Ra2Ba4Au3Sb3 (P-3m1); r2SCAN+rVV10; volume: 35 A^3/atom
Cu2ScO2F (#52), NSP calculation; r2SCAN meta-GGA; volume: 13 A^3/atom